Computed values

## Pr10Sb3Te3 (#189)
r²SCAN+rVV10 results
formation energy: -1.23 eV per atom